Calculated properties

Sr-Ni-Pt-Al compound Sr2NiPt3Al4 (No. 115) | r²SCAN | 3d-projected electron count per Ni site in the occupied bands 9.0 | band center ε_3d − E_F of occupied Ni states -1.77 eV | 5d-projected electron count per Pt site in the occupied bands 9.2 | band center ε_5d − E_F of occupied Pt states -3.86 eV | 3p-projected electron count per Al site in the occupied bands 2.3 | band center ε_3p − E_F of occupied Al states -3.22 eV
WMoSe3S (No. 187) | r2SCAN+rVV10 | 5d-projected electron count per W site in the occupied bands 4.9 | DOS-weighted average of E − E_VBM over occupied W 5d states -3.56 eV | 4d-projected electron count per Mo site in the occupied bands 5.2 | DOS-weighted average of E − E_VBM over occupied Mo 4d states -2.99 eV | 4p-projected electron count per Se site in the occupied bands 4.2 | DOS-weighted average of E − E_VBM over occupied Se 4p states -3.56 eV
magnesium zirconium arsenide MgZrAs2 (No. 166) | r²SCAN | 4d-projected electron count per Zr site in the occupied bands 2.8 | 4s-projected electron count per As site in the occupied bands 1.7 | band center ε_4s − E_F of occupied As states -10.87 eV | 4p-projected electron count per As site in the occupied bands 4.3 | band center ε_4p − E_F of occupied As states -2.79 eV
thallium lead chromium chloride TlPbCrCl6 (No. 149) | r2SCAN+U+rVV10 | 3d-projected electron count per Cr site in the occupied bands 4.4 | DOS-weighted average of E − E_VBM over occupied Cr 3d states -2.45 eV | 3p-projected electron count per Cl site in the occupied bands 5.4 | DOS-weighted average of E − E_VBM over occupied Cl 3p states -2.16 eV
C7H3NO4Zn (No. 33) | r2SCAN+rVV10 | 2p-projected electron count per N site in the occupied bands 3.7 | DOS-weighted average of E − E_VBM over occupied N 2p states -4.59 eV | 1s-projected electron count per H site in the occupied bands 0.7 | DOS-weighted average of E − E_VBM over occupied H 1s states -5.80 eV
niobium rhodium antimonide NbRhSb (No. 216) | r²SCAN | 4d-projected electron count per Nb site in the occupied bands 4.2 | band center ε_4d − E_F of occupied Nb states -3.09 eV | 4d-projected electron count per Rh site in the occupied bands 8.3 | band center ε_4d − E_F of occupied Rh states -4.20 eV | 5s-projected electron count per Sb site in the occupied bands 1.5 | band center ε_5s − E_F of occupied Sb states -11.20 eV
Yb(SeO3)Cl (No. 62) | r²SCAN | 3p-projected electron count per Cl site in the occupied bands 5.5 | DOS-weighted average of E − E_VBM over occupied Cl 3p states -1.32 eV | 2p-projected electron count per O site in the occupied bands 4.9 | DOS-weighted average of E − E_VBM over occupied O 2p states -2.57 eV
cesium protactinium selenide Cs3PaSe4 (No. 65) | r2SCAN+rVV10 | 5p-projected electron count per Cs site in the occupied bands 6.0 | DOS-weighted average of E − E_VBM over occupied Cs 5p states -8.29 eV | 6d-projected electron count per Pa site in the occupied bands 2.7 | 5f-projected electron count per Pa site in the occupied bands 1.7 | DOS-weighted average of E − E_VBM over occupied Pa 5f states -0.97 eV | 4p-projected electron count per Se site in the occupied bands 4.7
neptunium vanadium chloride Np2VCl8 (No. 12) | r2SCAN+U+rVV10 | 6d-projected electron count per Np site in the occupied bands 1.7 | 5f-projected electron count per Np site in the occupied bands 4.2 | DOS-weighted average of E − E_VBM over occupied Np 5f states -0.33 eV | 3d-projected electron count per V site in the occupied bands 3.6 | DOS-weighted average of E − E_VBM over occupied V 3d states -1.07 eV | 3p-projected electron count per Cl site in the occupied bands 5.4
Gd-Au-Sn compound Gd2Au2Sn (No. 127) | r²SCAN | 5d-projected electron count per Gd site in the occupied bands 2.2 | band center ε_5d − E_F of occupied Gd states -2.85 eV | 4f-projected electron count per Gd site in the occupied bands 7.1 | band center ε_4f − E_F of occupied Gd states -5.77 eV | 5d-projected electron count per Au site in the occupied bands 9.5 | band center ε_5d − E_F of occupied Au states -5.30 eV
Zn-Al compound Zn5Al7 (No. 25) | r²SCAN | 3d-projected electron count per Zn site in the occupied bands 9.9 | band center ε_3d − E_F of occupied Zn states -7.96 eV | 3p-projected electron count per Al site in the occupied bands 2.5 | band center ε_3p − E_F of occupied Al states -4.57 eV
Sc8SiSe4S3 (R-3m) | r²SCAN | 3d-projected electron count per Sc site in the occupied bands 1.9 | band center ε_3d − E_F of occupied Sc states -3.28 eV | 3p-projected electron count per Si site in the occupied bands 3.4 | band center ε_3p − E_F of occupied Si states -2.46 eV | 4p-projected electron count per Se site in the occupied bands 4.8 | band center ε_4p − E_F of occupied Se states -4.83 eV
AgPtIO6 (No. 163) | r²SCAN | 2p-projected electron count per O site in the occupied bands 4.8 | DOS-weighted average of E − E_VBM over occupied O 2p states -4.06 eV
lanthanum gold carbide La2AuC2 (No. 15) | r²SCAN | 5d-projected electron count per La site in the occupied bands 2.0 | band center ε_5d − E_F of occupied La states -2.75 eV | 4f-projected electron count per La site in the occupied bands 0.2 | band center ε_4f − E_F of occupied La states -2.61 eV | 5d-projected electron count per Au site in the occupied bands 9.6 | band center ε_5d − E_F of occupied Au states -4.68 eV
Au-Zn-Ga compound Au4ZnGa (No. 36) | r²SCAN | 5d-projected electron count per Au site in the occupied bands 9.7 | band center ε_5d − E_F of occupied Au states -4.68 eV | 3d-projected electron count per Zn site in the occupied bands 10 | band center ε_3d − E_F of occupied Zn states -7.56 eV | 4s-projected electron count per Ga site in the occupied bands 1.4 | band center ε_4s − E_F of occupied Ga states -6.66 eV
Cs-Pb-Bi compound Cs3PbBi2 (No. 72) | r2SCAN+rVV10 | 5p-projected electron count per Cs site in the occupied bands 6.0 | band center ε_5p − E_F of occupied Cs states -10.07 eV | 6s-projected electron count per Pb site in the occupied bands 1.8 | band center ε_6s − E_F of occupied Pb states -8.31 eV | 6p-projected electron count per Pb site in the occupied bands 2.3 | 6s-projected electron count per Bi site in the occupied bands 1.8
La-Mg-Ag-Zn compound La2MgAg3Zn4 (No. 115) | r²SCAN | 3d-projected electron count per Zn site in the occupied bands 10 | band center ε_3d − E_F of occupied Zn states -7.40 eV
K2ScNpSe4 (P2/m) | r2SCAN+rVV10 | 4p-projected electron count per Se site in the occupied bands 4.8 | DOS-weighted average of E − E_VBM over occupied Se 4p states -3.15 eV
Zr3NiPt2ZnGa2 (Amm2) | r²SCAN | 3d-projected electron count per Zn site in the occupied bands 9.9 | band center ε_3d − E_F of occupied Zn states -7.18 eV | 4s-projected electron count per Ga site in the occupied bands 1.2 | band center ε_4s − E_F of occupied Ga states -6.85 eV | 4p-projected electron count per Ga site in the occupied bands 2.5 | band center ε_4p − E_F of occupied Ga states -3.04 eV
Tb3WO6(BO3) (No. 173) | r²SCAN | 2p-projected electron count per O site in the occupied bands 4.9 | DOS-weighted average of E − E_VBM over occupied O 2p states -2.08 eV
Ba2Pd4ZnIn3 (P-4m2) | r²SCAN | 5s-projected electron count per In site in the occupied bands 1.4 | band center ε_5s − E_F of occupied In states -5.56 eV | 5p-projected electron count per In site in the occupied bands 2.2 | band center ε_5p − E_F of occupied In states -2.35 eV
Rb2HgI2F2 (No. 139) | r2SCAN+rVV10 | 2p-projected electron count per F site in the occupied bands 5.8 | DOS-weighted average of E − E_VBM over occupied F 2p states -2.38 eV
Ba5Si2N6 (P212121) | r²SCAN | 5p-projected electron count per Ba site in the occupied bands 5.9 | DOS-weighted average of E − E_VBM over occupied Ba 5p states -12.36 eV | 3p-projected electron count per Si site in the occupied bands 1.2 | DOS-weighted average of E − E_VBM over occupied Si 3p states -3.52 eV | 2p-projected electron count per N site in the occupied bands 4.6 | DOS-weighted average of E − E_VBM over occupied N 2p states -1.71 eV
Cs2PuBr4Cl2 (No. 12) | r2SCAN+U | 5p-projected electron count per Cs site in the occupied bands 6.0 | DOS-weighted average of E − E_VBM over occupied Cs 5p states -6.47 eV | 6d-projected electron count per Pu site in the occupied bands 2.3 | 5f-projected electron count per Pu site in the occupied bands 4.9 | DOS-weighted average of E − E_VBM over occupied Pu 5f states -1.63 eV | 4p-projected electron count per Br site in the occupied bands 5.4
Sc5Ge2Bi2 (Cmce) | r²SCAN | 6s-projected electron count per Bi site in the occupied bands 1.7 | band center ε_6s − E_F of occupied Bi states -11.43 eV | 6p-projected electron count per Bi site in the occupied bands 4.0 | band center ε_6p − E_F of occupied Bi states -2.92 eV
C17H14Cl2O4 (No. 2) | r2SCAN+rVV10 | 3p-projected electron count per Cl site in the occupied bands 5.1 | DOS-weighted average of E − E_VBM over occupied Cl 3p states -3.16 eV
CaNi2Zn9 (I41/amd) | r²SCAN | 3d-projected electron count per Ni site in the occupied bands 9.1 | band center ε_3d − E_F of occupied Ni states -1.71 eV | 3d-projected electron count per Zn site in the occupied bands 10 | band center ε_3d − E_F of occupied Zn states -7.53 eV
MgMnSi4O10 (No. 130) | r2SCAN+U | 3d-projected electron count per Mn site in the occupied bands 5.1 | DOS-weighted average of E − E_VBM over occupied Mn 3d states -2.85 eV | 3p-projected electron count per Si site in the occupied bands 0.9 | DOS-weighted average of E − E_VBM over occupied Si 3p states -6.34 eV | 2p-projected electron count per O site in the occupied bands 5.2 | DOS-weighted average of E − E_VBM over occupied O 2p states -4.33 eV
Ti-Ni-In compound TiNi9In2 (No. 123) | r²SCAN | 3d-projected electron count per Ti site in the occupied bands 2.9 | band center ε_3d − E_F of occupied Ti states -2.63 eV | 3d-projected electron count per Ni site in the occupied bands 8.9 | band center ε_3d − E_F of occupied Ni states -1.84 eV | 5s-projected electron count per In site in the occupied bands 1.3 | band center ε_5s − E_F of occupied In states -6.65 eV
C2H6SeSCl2 (No. 4) | r2SCAN+rVV10 | 2p-projected electron count per C site in the occupied bands 3.3 | DOS-weighted average of E − E_VBM over occupied C 2p states -5.40 eV | 1s-projected electron count per H site in the occupied bands 0.6 | DOS-weighted average of E − E_VBM over occupied H 1s states -5.42 eV | 4p-projected electron count per Se site in the occupied bands 3.7 | 3p-projected electron count per S site in the occupied bands 3.7
rubidium potassium rhenium hydride RbKReH9 (No. 62) | r²SCAN | 4p-projected electron count per Rb site in the occupied bands 6.0 | DOS-weighted average of E − E_VBM over occupied Rb 4p states -8.50 eV | 3p-projected electron count per K site in the occupied bands 6.0 | DOS-weighted average of E − E_VBM over occupied K 3p states -11.67 eV | 5d-projected electron count per Re site in the occupied bands 6.1 | DOS-weighted average of E − E_VBM over occupied Re 5d states -1.12 eV
Cu-Zn-Al compound CuZn3Al12 (No. 123) | r²SCAN | 3d-projected electron count per Cu site in the occupied bands 9.7 | band center ε_3d − E_F of occupied Cu states -3.83 eV | 3d-projected electron count per Zn site in the occupied bands 9.9 | band center ε_3d − E_F of occupied Zn states -7.96 eV | 3p-projected electron count per Al site in the occupied bands 2.3 | band center ε_3p − E_F of occupied Al states -4.58 eV